r²SCAN ΔSCF on r²SCAN+rVV10 geometries run on clean W(110), N atom (in C8H24N4Ta; bonded to 2 C and Ta) of reacted Ta(NMe2)5 (split into C8H24N4Ta (on W) and C2H6N (on W)), surface concentration Γ = 0.88 nm⁻² (remark: not checked against measurements; other products may be lower; the hole is probably overscreened in this small cell; a charge-transfer final state, so the main line may lie higher) finished: N 1s CLS vs. the average over distinct N sites bonded to 2 C and Ta in gaseous pentakis(dimethylamido)tantalum(V), aligned to the vacuum level by adding the adsorbate-free slab's work function = 0.10 eV, final-state (screening) part of the N 1s shift (relative to N bonded to 2 C and Ta in gaseous Ta(NMe2)5, the mean over its unlike such atoms, after adding the adsorbate-free surface's work function) = -1.63 eV
r²SCAN ΔSCF run on monoclinic hafnia, N at an interstitial site, charge -1, on the O site with 3 Hf at 2.04 to 2.14 Å, atom: N with 1 O at 1.51 Å and 3 Hf at 2.09 to 2.15 Å, part of the defect (remark: such values missed their lab check) finished: N 1s XPS chemical shift vs. N on the O site (q = -1) = 2.05 eV, initial-state contribution to the N 1s core-level shift relative to substitutional N on the O site in charge state -1 = 1.69 eV, core-hole screening contribution to the N 1s binding-energy shift with respect to substitutional N_O with charge -1 = 0.36 eV
PBEsol ΔSCF on r²SCAN+rVV10 geometries run on dehydrated amorphous SiO2 with strained, exposed Si sites and 1.4 free OH/nm², N atom (in C3H8N; bonded to 2 C, and to Si of the surface) of reacted Hf(NEtMe)4 (split into C6H16HfN2 (on O and Si) and 2 × C3H8N (on Si)), surface concentration Γ = 0.69 nm⁻² (remark: not checked against measurements; one small patch, and a learned potential made the glass; the surface is metastable, as it has a lower form; other products may be lower) finished: nitrogen 1s core-level shift (CLS) from the N site with 2 C and one Hf as nearest neighbours in an isolated Hf(NEtMe)4 molecule = 1.00 eV
r²SCAN ΔSCF run on β-Si3N4 [P63/m], Si on N's site next to interstitial H, charge 0, on the N site with 3 Si at 1.73 to 1.74 Å, atom: N with 3 Si at 1.76 Å, 4.7 Å from the defect (remark: such values missed their lab check) finished: N 1s core-level shift relative to the same site in the perfect crystal = 0.33 eV, N 1s core-level binding energy shift relative to the average over N sites in the perfect crystal = 0.43 eV, N 1s initial-state CLS vs. the equivalent site in defect-free bulk = 0.47 eV, core-hole screening component of the nitrogen 1s XPS chemical shift vs. the same crystallographic site in the defect-free crystal = -0.14 eV
r²SCAN ΔSCF on r²SCAN+rVV10 geometries run on bare NiSi(010), in the setting Pnma, whose b is the shortest axis, N atom (bonded to 2 H and N) of intact adsorbed N2H4, coverage 0.89 per nm² (remark: not checked against measurements; the thin slab distorts; the surface is metastable, as it has a lower form; at best metastable, as a reacted form is lower) finished: N 1s core-electron binding energy shift (ΔCEBE) from N attached to 2 H and another N in an isolated N2H4 molecule, with the adsorbate-free slab's work function added = -1.15 eV, N 1s BE shift due to initial-state effects (reference: N attached to 2 H and one other N in an isolated N2H4 molecule, after addition of the work function of the surface without adsorbate) = 1.99 eV, final-state contribution to the N 1s core-level shift relative to N bonded to 2 H and N in gas-phase N2H4 after adding the work function of the adsorbate-free surface = -3.14 eV
PBEsol ΔSCF on HSE06 geometries run on Si3N4/Al0.25Ga0.75N (polar faces), N atom (bonded to 1 H at 1.04 Å, 2 Si at 1.78 to 1.89 Å and 1 Ga at 2.19 Å; 3.2 Å from the defect's centre; 1.5 Å into the amorphous Si3N4 from the interface at the metal face (0001) of Al0.25Ga0.75N) at interstitial H (charge +1; 1.5 Å into the amorphous Si3N4 from the interface at the metal face (0001) of Al0.25Ga0.75N) in a stack (remark: atoms' shifts narrowly missed their lab check; one small model of the interface) finished: N 1s CLS vs. the same atom with the defect absent = 0.33 eV, N 1s chemical shift due to initial-state effects, relative to the same atom in the defect-free system = 0.34 eV, core-hole screening contribution to the N 1s shift with respect to the same atom in the absence of the defect = -0.01 eV
PBEsol ΔSCF on r²SCAN+rVV10 geometries run on clean Rh(111), N atom (in C6H18HfN3; bonded to 2 C and Hf, and to Rh of the surface; one of 2 alike) of the adsorbed product of the step Hf(NMe2)4 → Hf(NMe2)3* + NMe2*, surface concentration Γ = 1.01 nm⁻² (remark: not checked against measurements; the product may have lower forms) finished: binding-energy shift ΔE_B of the N 1s level from that of N bound to 2 C and Hf in gaseous Hf[N(CH3)2]4 after addition of the adsorbate-free surface's work function φ = 0.78 eV
r²SCAN ΔSCF run on wurtzite gallium nitride [P63mc, #186], N-on-Ga antisite defect, charge 0, atom: N with 3 Ga at 1.84 Å, 2.7 Å from the defect (remark: such values missed their lab check) finished: N 1s core-level binding energy shift from the defect-free crystal = -1.73 eV, initial-state contribution to the N 1s core-level shift relative to the perfect crystal = -1.76 eV, final-state contribution to the N 1s core-level shift relative to the perfect crystal = 0.03 eV
RPBE ΔSCF on r²SCAN+rVV10 geometries run on pristine C54 TiSi2(001), N atom (in C8H24N4Ta; bonded to 2 C and Ta; N-C 1.44 to 1.46 Å, N-Ta 2.04 Å) of reacted Ta(NMe2)5 (split into C8H24N4Ta (on Si and Ti) and C2H6N (on Ti)), surface concentration Γ = 0.64 nm⁻² (remark: not checked against measurements; the thin slab distorts; the surface is metastable, as it has a lower form; other products may be lower) finished: N 1s CLS vs. the average over distinct N sites bonded to 2 C and Ta in gaseous pentakis(dimethylamido)tantalum(V), aligned to the vacuum level by adding the adsorbate-free slab's work function = -0.78 eV
RPBE ΔSCF on r²SCAN+rVV10 geometries run on bare CoSi2(111), ending in a Si-Co-Si trilayer, N atom (bonded to H and 2 C, and to Si of the surface) of intact adsorbed HNMe2, coverage 0.91 per nm² (remark: not checked against measurements) finished: core-level N 1s binding-energy shift (relative to N bonded to H and 2 C in gaseous HNMe2, after adding the adsorbate-free surface's work function) = 0.98 eV
PBEsol ΔSCF on HSE06 geometries run on Si3N4/Si(001) interface, N atom (bonded to 3 Si at 1.78 to 1.84 Å; 2.4 Å from the defect's centre; 2.5 Å into the amorphous Si3N4 from the interface) at an N vacancy (charge -1; 3.3 Å into the amorphous Si3N4 from the interface) in a stack (remark: atoms' shifts narrowly missed their lab check; one small model of the interface) finished: ΔE_B(N 1s) referenced to the average line position inside the a-Si3N4 layer without the defect = -0.49 eV, initial-state part of ΔE_B(N 1s) w.r.t. the mean E_B of interior sites in amorphous Si3N4 with the defect absent = 0.05 eV, screening contribution to the N 1s binding-energy shift with respect to the average inside the a-Si3N4 without the defect = -0.54 eV
PBEsol ΔSCF on r²SCAN geometries run on wurtzite aluminum nitride, B incorporated on the Al sublattice, charge 0, atom: N with 4 Al at 1.87 to 1.88 Å, 3.1 Å from the defect (remark: such values missed their lab check) finished: N 1s core-level binding energy shift from the defect-free crystal = -0.13 eV
HSE06 ΔSCF on r²SCAN+rVV10 geometries run on wurtzite (B4) ZnO with a bare (10-10) surface, N atom (in C6H18HfN3; bonded to 2 C and Hf, and to Zn of the surface; one of 2 alike) of the adsorbed product of the step Hf(NMe2)4 → Hf(NMe2)3* + NMe2*, surface concentration Γ = 0.75 nm⁻² (remark: not checked against measurements; the product may have lower forms) finished: N 1s XPS peak shift in binding energy, with N bonded to 2 C and one Hf in vapor-phase Hf(NMe2)4 set to zero = 0.60 eV
HSE06 ΔSCF on r²SCAN+rVV10 geometries run on amorphous Al2O3 with 7.2 OH per nm², N atom (bonded to 2 C and Si) of intact adsorbed SiH2(NMe2)2, coverage 0.90 per nm² (remark: not checked against measurements; one small patch, and a learned potential made the glass; the surface is metastable, as it has a lower form) finished: core-level N 1s binding-energy shift (relative to N bonded to 2 C and Si in gaseous SiH2(NMe2)2) = 0.37 eV
HSE06 ΔSCF on r²SCAN geometries run on BN [F-43m], interstitial H, charge +1, atom: N with 1 H at 1.01 Å and 3 B at 1.56 Å, 1.0 Å from the defect (remark: such values missed their lab check) finished: N 1s core-level binding energy shift from the defect-free crystal = 1.48 eV
HSE06 ΔSCF on r²SCAN+rVV10 geometries run on Si(100)-(2×1), with one Cl on each dimer atom, N atom (in C4H12N2Sn; bonded to 2 C and Sn; N-C 1.45 Å, N-Sn 2.02 Å) of reacted Sn(NMe2)4 (split into C4H12Cl2N2Sn (with Cl2 from the slab, with no bond to the surface) and 2 × C2H6N (on Si)), coverage 0.85 per nm² (remark: not checked against measurements; other products may be lower) finished: N 1s core-level shift relative to N bonded to 2 C and Sn in gas-phase Sn(NMe2)4 = -0.02 eV